r2SCAN+rVV10 predicts that a surface Hf atom (bonded to 6 O, and to Cl of the adsorbate; 1.5 Å below the adsorbate-free surface's top heavy atom) beside intact adsorbed GeCl4 on hydroxylated monoclinic HfO2(-111) surface (2.3 terminal OH/nm², 2.3 bridging OH/nm²) (θ = 0.76 nm⁻²) (remark: at best metastable, as a reacted form is lower) has a shortest Hf-O bond distance of 2.03 Å, a longest Hf–O bond length of 2.50 Å and a surface–adsorbate Hf–Cl bond length of 2.54 Å.

PBE0-D3(BJ) on r2SCAN+rVV10 geometries gives the reaction Si-O + H2 → Si-H + H-O of one molecule with one Si-O bond in SiO2 (amorphous, low density) (at the bond site of the lowest-energy saddle point identified) (remark: barely checked against measurements; the glass is a bond-switching model; probably about 0.2 eV too low, to judge by coupled cluster on molecules) an energy barrier relative to the most stable pre-reaction complex at the bond of 2.06 eV.

rev-vdW-DF2 predicts that CH3CH2O on ethylbenzene-modified Mo(110) (1.7 ethylbenzene molecules nm⁻²) (1.75 nm² cell, PhEt: ethylbenzene) (remark: this method missed its lab check on clean surfaces; the search may have missed a lower arrangement of the layer) has an E_form (ref. CH4(g), H2O(g), H2(g)) of 0.04 eV.

harmonic transition-state theory on optB88-vdW//rev-vdW-DF2 gives the decomposition of adsorbed MoBr to Mo and Br adatoms on Si-terminated tetragonal-phase MoSi2(112) already carrying 12.1 O adatoms per square nanometer (1.24 nm² of surface per periodic cell) (remark: the same calculation in rev-vdW-DF2 missed its lab check on clean surfaces' barriers; the surface itself rearranges; the layer rearranges into a higher form than its reference, and a lower one may exist; an adsorbed atom has sunk below the surface; the layer has a lower arrangement that the search missed; may include a further rebuilding of the surface) a log10 of the reverse rate coefficient in s⁻¹ per surface site at 300 °C, for unit coverages of the reacting species of 4.9.

DFT-HSE06 predicts that Al-site Pt in 2H-AlN (charge -2, spin 1/2, about C1 symmetry, nucleus: Pt with 3 N at 2.06 to 2.18 Å, part of the defect and with the most spin) has a spin-up minus spin-down electron count in the atom's Voronoi cell of 0.627 electrons, a PAW-sphere s spin population of the atom of 0.002 electrons, a Np↑ − Np↓ in the atom's PAW sphere of 0.013 electrons and a d contribution to the site's PAW-sphere spin magnetisation of 0.543 electrons.

PBE0-D3(BJ)//ωB97X-D3(BJ) gives the gas-phase insertion CuCl + SiHCl → Cu(SiHCl2) (remark: the same calculation in ωB97M-V missed its lab check on transition metals' reaction enthalpies) an enthalpy change of the reaction at 298 K of -239.7 kJ/mol.

HSE06-D3(BJ)//r2SCAN+rVV10 gives the ligand transfer F* + HBr → Br* + HF, which hands Br to a top Sn atom (originally bonded to 5 O and 1 F) on rutile SnO2(110) fluorinated to a coverage of 9.3 F atoms/nm² (simulation cell with a 1.29 nm² cross-section parallel to the surface) (remark: not checked against measurements; sensitive to the slab's thickness) a reactant adsorption energy before reaction (negative means binding) of -0.35 eV, a reaction energy from the separated reactants to the separated products of -0.58 eV, a reaction energy from the separated reactants to the adsorbed products, before desorption of -0.87 eV and an energy to desorb the gaseous product of 0.29 eV.

RPBE//r2SCAN+rVV10 predicts that the etch step (*N)(*O)2Si(NH2) + HF(g) → (*N)(*O)SiF(NH2) + *OH (HF breaking the Si-O back bond) on amorphous Si2N2O with 1.7 × 10¹⁴ NH2/cm², 3.4 × 10¹⁴ OH/cm² and 3.4 × 10¹⁴ NH/cm² (Si site with initial bond lengths Si-O 1.63, 1.64 Å and Si-N 1.71, 1.72 Å, breaking the 1.63 Å bond, 1.18 nm² cell) (remark: r2SCAN+rVV10 missed its lab check on barriers; its edge-sharing tetrahedra may be unusually reactive; one patch of a glass that a learned potential made; one site of one small amorphous model; the surface is metastable, as it has a lower form) has an Ea (from the adsorbed state) of 1.24 eV, an ETS (relative to separated reactants) of 0.63 eV and a reverse barrier height of 0.49 eV.

DD-r2SCAN predicts that Zr-site Y in m-ZrO2 (spin state with total moment 2 μB for defect charge +1 and 1 μB for defect charge 0, metastable form of the defect at charge +1) (remark: the same atoms are lower as another defect; the host also self-traps holes; such values missed their lab check) has a Franck-Condon photoionization energy for hole release from charge +1 of 1.96 eV.

r2SCAN ΔSCF predicts that a Ga atom (neighbours O at 1.79, 1.83, 1.89 and 1.93 Å; nearest metal Zn at 3.16 Å; 2.5 Å from the defect) at interstitial H (charge +1; as a hydroxyl; nearest metals Ga at 2.5 Å, Zn at 2.6 Å, In at 3.0 Å, Zn at 3.0 Å and Zn at 3.1 Å) in In-Ga-Zn oxide (amorphous, 1:3:6 metal atomic ratio) (remark: not checked against measurements; a learned potential made the glass; without the cell's charged background, about 0.2 eV higher per unit of positive charge) has a ΔEB(Ga 2p) with respect to the pristine-film Ga average of 0.44 eV.

PBE0-D3(BJ)/SMD//B3LYP-D4 predicts that the wet-etch step in which aqueous F⁻ breaks the Si-O bond of the SiO2 cluster model Si(OSiH3)F2-OSiH3 (explicit solvation by 2 further H2O, 1 mol dm⁻³ etchant, by an associative mechanism) (remark: this method missed its lab check) has a ΔG of the product complex vs. separated reactants (25 °C) of -11.3 kJ/mol.

RPBE//rev-vdW-DF2 gives Al(C2H5)(hfac) adsorbed on Al/Cu-terminated η2-CuAl(001) (axes b < c < a) (hfac: hexafluoroacetylacetonate) (remark: the same calculation in rev-vdW-DF2 missed its lab check) a formation energy (reference states: Al(s), CH4(g), H2O(g), HF(g), H2(g)) of 10.27 eV.

r2SCAN with semicore states gives an O atom (bonded to 2 In and 1 Zn at 2.01 to 2.10 Å) in amorphous indium-zinc oxide (2:1 In:Zn) (pristine, quenched model 8) (remark: such values missed their lab check; a learned potential made the glass) a ¹⁷O C_Q of 5.49 MHz.

HSE06-D3(BJ)//r2SCAN+rVV10 gives the etch step *Mg + *OH + HCl(g) + H2O(g) → *Mg-Cl + H2O(g) + H2O(g) (HCl turning OH into H2O, with H2O as the proton's relay) on hydroxylated MgO(111) surface carrying 13.1 bridging OH groups per nm² (computational cell spanning 0.91 nm² in the surface plane) (remark: not checked against measurements) a reaction energy from separated reactants to separated products of -0.55 eV, a reaction energy from separated reactants to adsorbed products of -1.22 eV and an energy change on desorption of both gaseous product molecules of 0.67 eV.

LAK on r2SCAN geometries predicts that an O atom (bonded to 2 In and 1 Ga; 3.70 Å from the defect) at interstitial H (charge -1; as a hydroxyl; nearest metals Ga at 2.4 Å, In at 2.6 Å, In at 2.7 Å, In at 2.8 Å and In at 2.9 Å) in amorphous indium-gallium oxide (3:1 In:Ga) (remark: such values missed their lab check; a learned potential made the glass; metals trap two of the electrons, and in HSE06 such forms are almost never as stable as charge +1; includes a lasting rearrangement of the glass) has a ¹⁷O C_Q of 4.58 MHz.

r2SCAN on HSE06 geometries gives a pair made of O-site N and Y-site Ca in bixbyite Y2O3 (charge +1, spin 1/2, on the Y site with 6 O at a mean 2.28 Å, about C1 symmetry, nucleus: Y with 6 O at 2.18 to 2.52 Å, 3.36 Å from the atom with the most spin) a spin-up minus spin-down electron count in the atom's Voronoi cell of 0.005 electrons.

DFT-r2SCAN gives Ti on In's site next to interstitial O in bixbyite In2O3 (space group Ia-3) (charge -1, C1 symmetry, local vibrational mode: the 4th highest of 4, mostly of atoms other than the defect's O) (remark: may lie within the host's longitudinal optical band) a fraction of the mode's kinetic energy on one O atom 2.48 Å from the defect O atom of 0.26, a fraction of the mode's kinetic energy on a nearby O atom (larger contribution of 2 such atoms) of 0.12, a fraction of the mode's kinetic energy on one O atom 2.44 Å from the defect O atom of 0.10, a proportion of the vibrational mode's kinetic energy localised on the oxygen of the defect of 0.10, a modal KE fraction (nearby O, lower value of 2) of 0.08 and a kinetic energy fraction of the mode localized on a Ti neighbor at 1.79 Å from the defect O of 0.04.

B3LYP-D4/C-PCM predicts that the first intermediate in the aqueous cleavage of the Si-Si bond of SiH2(NH2)-SiH3 (a cluster model of silicon-rich nitride) by HF (3 further explicit waters, etchant at 1 mol/L, associative path; at this point: adduct) has a d(Si–Si) for the bond to the leaving group of 2.355 Å, a new-bond length d(Si–F) of 1.786 Å and an entering group–reaction centre–leaving group bond angle of 90 °.

r2SCAN+rVV10 predicts that the etch step (*N)2Si(OH)2 + H2O(g) + H2O(g) → (*N)Si(OH)3 + *NH + H2O(g) (H2O breaking the Si-N back bond, with a second H2O as the proton's relay; once the site has reacted with 1 H2O) on β-Si3N4(10-10) (NH2: 4.5 nm⁻², NH: 4.5 nm⁻²) (computational cell spanning 1.32 nm² in the surface plane) has a Si-O distance at the transition state (a bond that the reaction forms) of 1.95 Å, a O-H distance at the transition state (a bond that the reaction forms) of 1.41 Å, a N-H distance at the transition state (a bond that the reaction forms) of 1.20 Å, a transition-state O-H bond length, shorter of the two bonds broken of 1.06 Å, a transition-state O-H bond length, longer of the two bonds broken of 1.42 Å and a scissile Si–N bond length in the transition structure of 1.96 Å.

RPBE gives Zn at the Σ9 symmetric tilt grain boundary with [1-10] tilt axis and (114) habit plane in fcc Ir (1 solute atom per 1.25 nm²) (remark: the same calculation in r2SCAN missed its lab check) a minimum segregation energy over all sites, relative to a substitutional site in bulk Ir (negative if bound) of -0.47 eV.

HISS gives a pair made of a C interstitial and C-site Cl in 4H-SiC (space group P63mc, No. 186) (hexagonal C site, spin moment 1 μB in charge state 0 and 0 μB in charge state -1) (remark: it has rearranged away from the named sites; such values missed their lab check) an emission bandwidth at 0 K for hole capture by a center of charge -1 of 0.50 eV.

PBEsol on r2SCAN+rVV10 geometries predicts that the Mo(110)/w-Al0.67Sc0.33N(0001)/Mo(110) capacitor in short circuit (8 cation planes thick, ordered alloy with zigzag chains of the rarer cation, bcc Mo strained to fit the film, abrupt single-domain model, with Ta in place of the metal of the electrode's first plane at its top interface, polarized toward the top interface) (remark: not checked against measurements) has a normal component of the electric field within the film (negative if directed against the polarisation) of 2.1 MV/cm.

DFT-r2SCAN predicts that an O atom (bonded to 1 Ga and 2 Zn; 3.17 Å from the defect) at an O vacancy (charge +2; the missing O was bonded to 2 In, 1 Ga and 1 Zn; nearest metals In at 2.3 Å, Zn at 2.5 Å, Ga at 2.8 Å, In at 2.8 Å and Ga at 3.0 Å) in In-Ga-Zn oxide (amorphous, 1:1:2 metal atomic ratio) (remark: not checked against measurements; a learned potential made the glass; without the cell's charged background, about 0.2 eV higher per unit of positive charge; with the core hole its sign may differ) has a ΔEB(O 1s, initial state) with respect to the pristine-film O average of -0.44 eV and an initial-state oxygen 1s core-electron binding energy minus that of the same atom without the defect of -0.14 eV.

DFT-r2SCAN predicts that the S–vacancy complex in Pt (space group Fm-3m, No. 225) (nearest neighbors of S: 8 Pt) (remark: run without spin, though r2SCAN would give the crystal moments) has a minimum S-Pt distance of 2.34 Å and a d(S–V_Pt) with the vacancy at the nearest ideal Pt site of 0.77 Å.

r2SCAN ΔSCF on r2SCAN+rVV10 geometries predicts that a Hf atom (in C6H17HfN2O; bonded to 2 N and O, and to 3 O of the surface) of the adsorbed product of the step O-Hf(NEtMe)3* + H2O → O-Hf(NEtMe)2(OH)* + HNEtMe (earlier: Hf(NEtMe)4 binds at O-H and loses NEtMe as HNEtMe) on hydroxylated (0001) surface of hexagonal La2O3 with 10.0 OH groups per nm² (θ = 0.83 nm⁻²) (remark: its lab check passed, but had no case like this; one of several forms of this termination; the surface is metastable, as it has a lower form; its calibration, in a metal, may not carry over; the product may have lower forms; a little less sure, as it converged slowly; less sure for a transition metal in a compound) has a Hf 4f7/2 binding energy (referenced to the vacuum level of the adsorbate-free surface, calibrated to one measured line) of 19.07 eV.

G0W0@ωB97X-D3(BJ)//ωB97X-D3(BJ) predicts that gaseous AlMe(iBu) (name: isobutyl(methyl)aluminium) (remark: not checked against measurements) has a binding energy of occupied level 13 counted down from the HOMO, degenerate levels counted once of 15.8 eV, a binding energy of occupied level 14 counted down from the HOMO, degenerate levels counted once of 18.5 eV, a binding energy of occupied level 15 counted down from the HOMO, degenerate levels counted once of 21.7 eV, a binding energy of occupied level 16 counted down from the HOMO, degenerate levels counted once of 22.2 eV and a binding energy of occupied level 17 counted down from the HOMO, degenerate levels counted once of 25.2 eV.

DFT-r2SCAN gives an O atom (bonded to 3 In and 1 Ga; 2.75 Å from the defect) at an O vacancy (charge +2; the missing O was bonded to 3 Ga; nearest metals Ga at 1.6 Å, Ga at 2.1 Å, Ga at 2.7 Å, Ga at 2.7 Å and In at 3.2 Å) in a-InGaZnO4 (cooling rate 3 K/ps) (remark: not checked against measurements; a learned potential made the glass; includes a lasting rearrangement of the glass; without the cell's charged background, about 0.2 eV higher per unit of positive charge; with the core hole its sign may differ) a ΔEB(O 1s, initial state) with respect to the pristine-film O average of 0.67 eV and an initial-state oxygen 1s core-electron binding energy minus that of the same atom without the defect of -0.20 eV.

DFT-r2SCAN predicts that Te-site Rh in paratellurite (TeO2) (remark: this charge state isn't settled) has a closest rhodium–oxygen distance, charge state 0 of 1.84 Å and a Δr(Rh) from the lattice site, q = 0 of 0.29 Å.

rev-vdW-DF2 predicts that Rh(CH2CHCH2) adsorbed on the Al/Rh-terminated (110) surface of RhAl precovered with Al at 11.9 nm⁻² (1.01 nm² of surface per periodic cell) has a shortest adsorbate-to-substrate Rh–Al bond distance of 2.61 Å, a d_min(Rh_ads-Rh_surf) of 3.13 Å, a shortest adsorbate-to-substrate C–Al bond distance of 2.08 Å, a Rh-C bond length of the adsorbed species of 2.32 Å, a length of the longest C-H bond within the adsorbed species of 1.10 Å and a largest C-C bond length inside the adsorbate of 1.43 Å.

r2SCAN on r2SCAN+rVV10 geometries gives the reaction Si-CH3 + HBr → Si-Br + CH4 of one molecule with one Si-CH3 bond in hydrogenated amorphous silicon carbide (SiC:H) with 42% H (modelled as Si40C44H60) (at one 1.89 Å bond picked for a low product, with the attacked Si bonded to 4 C, and the leaving C to 3 H and 1 Si at angles of 104°, 109° and 122° to the bond) (remark: barely checked against measurements; the glass is a bond-switching model; probably about 0.2 eV too low, to judge by coupled cluster on molecules; the highest of 2 saddles; a higher saddle may lie on the way) an ETS (vs. free gas + empty glass) of 1.96 eV and an energy barrier relative to the most stable pre-reaction complex at the bond of 1.92 eV.

DFT-HSE06 predicts that interstitial O near the interface of SiO2 on the polar faces of 4H-SiC (model 3) (2.8 Å into the amorphous SiO2 from interface 1, the Si face, (0001), of 4H-SiC against SiO2, bonded to 2 Si at charge 0, bonded to 2 Si at charge -2) (remark: one site in one model; the defect moves or rebonds away from this site; this method missed its lab check) has a position of the 0/-1 charge transition level relative to the valence-band maximum of 4H-SiC of 1.39 eV, a thermodynamic charge-transition level ε(0/-1) below the conduction-band minimum of 4H-SiC of 1.75 eV, a trap energy ET − EV for the 0/-1 transition, with respect to the a-SiO2 valence band of 3.99 eV and an EC − Et (0/-1, a-SiO2) of 3.48 eV.

harmonic transition-state theory on rev-vdW-DF2 gives decomposition of adsorbed W(C6H6)2 to adsorbed W(C6H6) and adsorbed C6H6 on the W(110) surface (remark: this method missed its lab check on barriers; an adsorbate's ring lies on the surface, and has nearly left its metal; the path may rise further; only an estimate, as no saddle converged) a log10 of the reverse rate coefficient in s⁻¹ per surface site at 300 °C, for unit coverages of the reacting species of -33.2.